Crystal & Case & Theory & Remark & Result \\
\hline
interstitial C near the interface of amorphous Al2O3 on amorphous InGaZn4O7 & 1.8 Å into the amorphous InGaZn4O7 from interface 1, bonded to 3 O at charge +4, bonded to 1 O + 2 Zn at charge 0 & HISS & one site in one model; one charge is only metastable; the glass itself may hold the carrier; not converged with the cell's size; its depth differs with its charge; the same calculation in HSE06 missed its lab check & ε(+4/+3) − E_VBM, a-InGaZn4O7 3.77 eV; ε(+2/0) − E_VBM, a-InGaZn4O7 3.91 eV \\
zinc on the hafnium site near the interface of a-HfO2 on a-InGaZn4O7 & 1.0 Å from interface 2 in a-HfO2, coordinated by 7 O & TASK & one site in one model; a metastable level in HSE06; involves a charge at which the stack's own anions bond to each other; the same calculation in HSE06 missed its lab check & ε(0/-1) − E_VBM, a-InGaZn4O7 0.97 eV \\